According to transition-state theory on r2SCAN+rVV10, the reaction Mo(CO)6 → Mo(CO)5* + CO* at a full inhibitor layer of (dimethylamino)trimethylsilane (bound by SiMe3(NMe2) → SiC5H14N* + ½ H2; 2.0 per nm²) on bare Mo(110) (1.54 nm² cell, gas at 10 Pa) (remark: not checked against measurements; from a constrained structure, not a true saddle; its electronic state is in doubt; the inhibitors move aside, over an unknown barrier; the rate leaves out the wait in a deeper state, so may be far too fast; the top may be a constrained point on the way into the layer; with estimated vibrations) has a log10 of the net turnover frequency in s⁻¹ at 150 °C, neglecting competing reactions of -5.5, a log10 of the net turnover frequency in s⁻¹ at 250 °C, neglecting competing reactions of -5.1 and a log10 of the net turnover frequency in s⁻¹ at 350 °C, neglecting competing reactions of -4.7.
At the transition-state theory on r2SCAN+rVV10 level, the reaction Hf(NMe2)4 → C8H23HfN4* + H* (by C-H scission; Hf(NMe2)4 = tetrakis(dimethylamido)hafnium) at a full inhibitor layer of (tert-butyl)(dimethylamino)dimethylsilane (bound by SiMe2(tBu)(NMe2) → SiC8H20N* + ½ H2; 2.0 per nm²) on bare W(110) (1.48 nm² cell, gas at 10 Pa) (remark: not checked against measurements; a product has no bond to the surface, and might desorb; assumes that the H is carried off; the inhibitors move aside, over an unknown barrier; with estimated vibrations) shows a log10 of the net turnover frequency in s⁻¹ at 150 °C, neglecting competing reactions of -25.2, a log10 of the net turnover frequency in s⁻¹ at 250 °C, neglecting competing reactions of -21.7 and a log10 of the net turnover frequency in s⁻¹ at 350 °C, neglecting competing reactions of -19.3.
At the transition-state theory on optB88-vdW//r2SCAN+rVV10 level, the reaction [C6H6N]* + Hf(NMe2)4 → NMe2* + [C6H6N]Hf(NMe2)3 (Hf(NMe2)4 = tetrakis(dimethylamido)hafnium) at a full inhibitor layer of aniline (bound by aniline + OH* → C6H6N* + H2O; 4.6 per nm²) on OH-covered m-HfO2(-111) (terminal hydroxyls: 2.3 nm⁻², bridging hydroxyls: 2.3 nm⁻²) (1.31 nm² supercell, gas pressure 10 Pa) (remark: not checked against measurements; from a constrained structure, not a true saddle; the final products' energy is unknown; with estimated vibrations) shows a log10 of the net turnover frequency in s⁻¹ at 150 °C, neglecting competing reactions of -94.2, a log10 of the net turnover frequency in s⁻¹ at 250 °C, neglecting competing reactions of -77.9 and a log10 of the net turnover frequency in s⁻¹ at 350 °C, neglecting competing reactions of -66.7.
At the transition-state theory on rev-vdW-DF2//r2SCAN+rVV10 level, the reaction [C5H7O2]* + Mo(cht)(CO)3 → [C5H7O2]Mo(cht)(CO)2* + CO (Mo(cht)(CO)3 = tricarbonyl(cycloheptatriene)molybdenum) at a full inhibitor layer of acetylacetone (enol) (bound by Hacac → C5H7O2* + ½ H2; 3.4 per nm²), less one molecule per cell, on bare TiN(100) (1.78 nm² cell, gas at 10 Pa) (remark: not checked against measurements; a spectator ligand has slipped on or left its metal; with estimated vibrations) shows a log10 of the net turnover frequency in s⁻¹ at 150 °C, neglecting competing reactions of -20.2, a log10 of the net turnover frequency in s⁻¹ at 250 °C, neglecting competing reactions of -17.0 and a log10 of the net turnover frequency in s⁻¹ at 350 °C, neglecting competing reactions of -14.8.
At the transition-state theory on rev-vdW-DF2//r2SCAN+rVV10 level, the reaction Ru(EtCp)2 → C14H17Ru* + H* (by C-H scission; Ru(EtCp)2 = bis(ethylcyclopentadienyl)ruthenium) at a full inhibitor layer of imidazole (bound by imidazole → C3H3N2* + ½ H2; 4.4 per nm²), less one molecule per cell, on pristine Ru(0001) (1.57 nm² supercell, gas pressure 10 Pa) (remark: not checked against measurements; assumes that the H is carried off; with estimated vibrations) shows a log10 of the net turnover frequency in s⁻¹ at 150 °C, neglecting competing reactions of 2.3, a log10 of the net turnover frequency in s⁻¹ at 250 °C, neglecting competing reactions of 1.6 and a log10 of the net turnover frequency in s⁻¹ at 350 °C, neglecting competing reactions of 1.2.
At the transition-state theory on rev-vdW-DF2//r2SCAN+rVV10 level, the reaction [C2H3O2]* + HfI4 → I* + [C2H3O2]HfI3* at a full inhibitor layer of acetic acid (bound by AcOH → C2H3O2* + ½ H2; 6.7 per nm²), less one molecule per cell, on pristine Cu(111) (1.48 nm² supercell, gas pressure 10 Pa) (remark: not checked against measurements; from a constrained structure, not a true saddle; the top may be a constrained point on the way into the layer; with estimated vibrations) shows a log10 of the net turnover frequency in s⁻¹ at 150 °C, neglecting competing reactions of -4.9, a log10 of the net turnover frequency in s⁻¹ at 250 °C, neglecting competing reactions of -4.2 and a log10 of the net turnover frequency in s⁻¹ at 350 °C, neglecting competing reactions of -3.6.
At the transition-state theory on r2SCAN+rVV10 level, the reaction O-H* + Ru(EtCp)2 → O-Ru(EtCp)* + EtCpH (Ru(EtCp)2 = bis(ethylcyclopentadienyl)ruthenium) at a full inhibitor layer of acetylacetone (enol) (bound by Hacac → C5H7O2* + H*; 0.7 per nm²) on amorphous SiO2 with 4.1 OH per nm² (1.45 nm² cell, gas at 10 Pa) (remark: not checked against measurements; one patch of a glass that a learned potential made; the slab has a lower form; with estimated vibrations) shows a log10 of the net turnover frequency in s⁻¹ at 250 °C, neglecting competing reactions of -14.1 and a log10 of the net turnover frequency in s⁻¹ at 350 °C, neglecting competing reactions of -11.6.
At the transition-state theory on r2SCAN+rVV10 level, the reaction O-H* + MoF6 → O-MoF5* + HF at a full inhibitor layer of acetic acid (bound by AcOH + OH* → C2H3O2* + H2O; 5.4 per nm²) on amorphous Al2O3 with 7.2 OH per nm² (1.11 nm² cell, gas at 10 Pa) (remark: not checked against measurements; from a constrained structure, not a true saddle; one patch of a glass that a learned potential made; the constraint may raise the top; the inhibitors move aside, over an unknown barrier; the reference layer relaxed to a lower form; the slab has a lower form; the true top may be higher; with estimated vibrations) shows a log10 of the net turnover frequency in s⁻¹ at 250 °C, neglecting competing reactions of -22.5, a log10 of the net turnover frequency in s⁻¹ at 400 °C, neglecting competing reactions of -17.7 and a log10 of the net turnover frequency in s⁻¹ at 550 °C, neglecting competing reactions of -14.6.
At the transition-state theory on r2SCAN+rVV10 level, the reaction O-H* + Ru(PhEt)(Et-chd) → O-Ru(Et-chd)(PhEt·H)* (Ru(PhEt)(Et-chd) = (1-ethyl-1,4-cyclohexadiene)(ethylbenzene)ruthenium) on amorphous WO3 with 4.1 OH per nm² (a model of tungsten's native oxide) (1.46 nm² cell, gas at 10 Pa) (remark: this method missed its lab check on sticking probabilities; a lower path may exist; an electron probably moves on adsorption; crowded by its periodic images; one patch of a glass that a learned potential made; the adsorbed molecule is an ion; the path runs on past a lower product; the product can fall back, so it assumes a further step that takes 1 s; with estimated vibrations) shows a log10 of the net turnover frequency in s⁻¹ at 150 °C, neglecting competing reactions of -3.7, a log10 of the net turnover frequency in s⁻¹ at 250 °C, neglecting competing reactions of -3.3, a log10 of the net turnover frequency in s⁻¹ at 350 °C, neglecting competing reactions of -4.7 and a log10 of the net turnover frequency in s⁻¹ at 450 °C, neglecting competing reactions of -6.1.